Q: What does PBE0-D3(BJ) on r2SCAN+rVV10 geometries give for the reaction Si-Si + H2O → Si-OH + H-Si of one molecule with one Si-Si bond in a-Si:H with 10 at.% H (H₁₂Si₁₀₈ model) (for one 2.37 Å bond taken as typical, between an attacked Si with 4 Si nearest neighbours and a leaving Si with 4, at 90°, 96° and 116° to the bond) (remark: a learned potential made the glass; the highest of 2 saddles; a higher saddle may lie on the way)?
A: The computed band gap Eg at Γ for the transition structure is 1.71 eV.

Task: estimate the r2SCAN+rVV10 result for the reaction Ge-O + H2O → Ge-OH + H-O of one molecule with one Ge-O bond in GeO₂ (amorphous) (one 1.77 Å bond screened for low saddle-point and product energies, nearest neighbours 4 O for the attacked Ge and 2 Ge for the leaving O, whose bond angle is 114°) (remark: a learned potential made the glass).
Answer: computed zone-centre energy gap of the cell prior to the molecule's arrival 3.62 eV, computed Eg (supercell, Γ, pre-reaction complex) 3.24 eV, computed band gap Eg at Γ for the transition structure 3.53 eV and computed supercell band gap at Γ in the product state 3.04 eV

Q: What does PBE0-D3(BJ) on r2SCAN+rVV10 geometries give for the reaction Si-N + HF → Si-F + H-N of one molecule with one Si-N bond in amorphous SiBCN with 8 at.% H (Si₂₈B₂₄N₅₄C₈H₁₀ model) (at one representative 1.74 Å Si–N bond, attacked Si coordinated by 4 N, leaving N by 1 B and 2 Si at 116° and 121° to that bond) (remark: the glass is a bond-switching model; this glass's gap and easiest reactions may be those of defects)?
A: The computed zone-centre energy gap of the cell prior to the molecule's arrival is 4.30 eV and the computed Eg (supercell, Γ, pre-reaction complex) is 4.32 eV.

Q: What does PBE0-D3(BJ) on r2SCAN+rVV10 geometries give for the reaction Zr-O + H2 → Zr-H + H-O of one molecule with one Zr-O bond in ZrO₂ (amorphous) (single typical site: bond length 2.02 Å, Zr under attack with 7 O neighbors, departing O with 3 Zr neighbors and angles to the bond of 107° and 145°) (remark: a learned potential made the glass; the attacked bond doesn't fully break)?
A: The computed band gap Eg at Γ for the transition structure is 4.89 eV and the computed supercell band gap at Γ in the product state is 5.41 eV.

Task: estimate the PBE0-D3(BJ) on r2SCAN+rVV10 geometries result for the reaction Hf-O + HBr → Hf-Br + H-O of one molecule with one Hf-O bond in HfO₂ (amorphous) (for one 2.17 Å bond chosen for a low-energy transition state, attacked Hf bonded to 7 O, leaving O bonded to 4 Hf at 101°, 106° and 130° to that bond) (remark: a learned potential made the glass; the molecule splits at another bond first; the attacked bond doesn't fully break).
Answer: computed supercell band gap at Γ in the product state 5.11 eV

Task: estimate the r2SCAN+rVV10 result for the reaction Al-O + H2O → Al-OH + H-O of one molecule with one Al-O bond in amorphous MgAl2O4 (at one 1.75 Å bond picked for a low product, with the attacked Al bonded to 4 O, and the leaving O to 2 Al and 1 Mg at angles of 96° and 132° to the bond) (remark: a learned potential made the glass; the molecule falls apart with no barrier; the attacked bond doesn't fully break).
Answer: computed supercell band gap at Γ in the product state 4.32 eV

Q: What does PBE0-D3(BJ) on r2SCAN+rVV10 geometries give for the reaction Ge-S + H2O → Ge-OH + H-S of one molecule with one Ge-S bond in GeS₂ (amorphous) (one 2.14 Å bond screened for low saddle-point and product energies, nearest neighbours 3 S for the attacked Ge and 2 Ge for the leaving S, whose bond angle is 100°) (remark: a learned potential made the glass; the attacked bond doesn't fully break)?
A: The computed band gap Eg at Γ for the transition structure is 3.07 eV and the computed supercell band gap at Γ in the product state is 3.15 eV.

Q: What does PBE0-D3(BJ) on r2SCAN+rVV10 geometries give for the reaction Si-C + H2O → Si-OH + H-C of one molecule with one Si-C bond in silicon oxycarbide (amorphous, 9 at% C, 0 at% H, model formula Si₄₂C₁₀O₆₄) (reaction at Si having 3 Si–O and 1 Si–C bonds, cleaving a representative 1.89 Å bond to C that is 4-fold coordinated by Si at 107°, 114° and 117° to the cleaved bond) (remark: the glass is a bond-switching model)?
A: The computed zone-centre energy gap of the cell prior to the molecule's arrival is 7.16 eV, the computed Eg (supercell, Γ, pre-reaction complex) is 7.17 eV, the computed band gap Eg at Γ for the transition structure is 7.22 eV and the computed supercell band gap at Γ in the product state is 7.25 eV.

Task: estimate the PBE0-D3(BJ) on r2SCAN+rVV10 geometries result for the reaction Zr-O + H2O → Zr-OH + H-O of one molecule with one Zr-O bond in Zr₂Al₂O₇ (amorphous) (one bond chosen for a low-lying TS, d(Zr–O) = 2.23 Å, ∠Zr–O–Zr = 87° and 146° from this bond, 7 O on the attacked Zr, 3 Zr on the leaving O) (remark: a learned potential made the glass; the molecule falls apart with no barrier).
Answer: computed supercell band gap at Γ in the product state 6.23 eV

Task: estimate the PBE0-D3(BJ) on r2SCAN+rVV10 geometries result for the reaction Y-O + HF → Y-F + H-O of one molecule with one Y-O bond in amorphous Y2Si2O7 (at one 2.22 Å bond picked as typical, with the attacked Y bonded to 7 O, and the leaving O to 1 Si and 2 Y at angles of 100° and 131° to the bond) (remark: a learned potential made the glass; the molecule falls apart with no barrier; the attacked bond doesn't fully break).
Answer: computed supercell band gap at Γ in the product state 6.66 eV

Q: What does PBE0-D3(BJ) on r2SCAN+rVV10 geometries give for the reaction Al-O + HF → Al-F + H-O of one molecule with one Al-O bond in amorphous Al2O3 (at one 1.68 Å bond picked for a low product, with the attacked Al bonded to 4 O, and the leaving O to 2 Al at an angle of 125° to the bond) (remark: a learned potential made the glass; the molecule falls apart with no barrier; the attacked bond doesn't fully break)?
A: The computed supercell band gap at Γ in the product state is 6.39 eV.

Task: estimate the PBE0-D3(BJ) on r2SCAN+rVV10 geometries result for the reaction Si-N + H2O → Si-OH + H-N of one molecule with one Si-N bond in hydrogenated amorphous silicon carbonitride (SiCN:H) with 39% H (modelled as Si36N22C28H54) (at one 1.72 Å bond picked as typical, with the attacked Si bonded to 3 N and 1 C, and the leaving N to 1 H and 2 Si at angles of 118° and 128° to the bond) (remark: the glass is a bond-switching model; leaves out any barrier to the bond's final parting).
Answer: computed band gap Eg at Γ for the transition structure 5.26 eV

Q: What does r2SCAN+rVV10 give for the reaction Si-N + CH3OH → Si-OCH3 + H-N of one molecule with one Si-N bond in hydrogenated amorphous silicon nitride (a-SiN:H, 20 at.% H, Si₄₄N₆₂H₂₆ supercell) (at one 1.79 Å bond picked for a low transition state and for a low product, with the attacked Si bonded to 1 H and 3 N, and the leaving N to 1 H and 2 Si at angles of 109° and 136° to the bond) (remark: the glass is a bond-switching model; the molecule falls apart with next to no barrier)?
A: The computed supercell band gap at Γ in the product state is 4.30 eV.

Q: What does PBE0-D3(BJ) on r2SCAN+rVV10 geometries give for the reaction Si-O + H2O → Si-OH + H-O of one molecule with one Si-O bond in Zn₂SiO₄ (amorphous) (at a representative 1.65 Å Si–O bond, with the attacked Si coordinated by 4 O, and the leaving O by 1 Si and 2 Zn at 117° and 134° to that bond) (remark: a learned potential made the glass)?
A: The computed zone-centre energy gap of the cell prior to the molecule's arrival is 4.85 eV, the computed Eg (supercell, Γ, pre-reaction complex) is 4.91 eV and the computed supercell band gap at Γ in the product state is 4.76 eV.

Q: What does PBE0-D3(BJ) on r2SCAN+rVV10 geometries give for the reaction Si-C + NH3 → Si-NH2 + H-C of one molecule with one Si-C bond in organosilicate glass (SiCOH) with CH2 as a quarter of its bridges (modelled as Si32C16O48H32) (at one 1.85 Å bond picked as typical, with the attacked Si bonded to 2 O and 2 C, and the leaving C to 2 H and 2 Si at angles of 110°, 110° and 111° to the bond) (remark: the glass is a bond-switching model)?
A: The computed zone-centre energy gap of the cell prior to the molecule's arrival is 7.17 eV, the computed Eg (supercell, Γ, pre-reaction complex) is 7.21 eV, the computed band gap Eg at Γ for the transition structure is 6.36 eV and the computed supercell band gap at Γ in the product state is 6.91 eV.

Task: estimate the PBE0-D3(BJ) on r2SCAN+rVV10 geometries result for the reaction Si-O + HF → Si-F + H-O of one molecule with one Si-O bond in phosphosilicate glass with one P to eight Si (modelled as Si32P4O74) (at one 1.62 Å bond picked for a low transition state, with the attacked Si bonded to 4 O, and the leaving O to 2 Si at an angle of 132° to the bond) (remark: the glass is a bond-switching model).
Answer: computed zone-centre energy gap of the cell prior to the molecule's arrival 7.85 eV, computed Eg (supercell, Γ, pre-reaction complex) 7.89 eV, computed band gap Eg at Γ for the transition structure 7.83 eV and computed supercell band gap at Γ in the product state 7.90 eV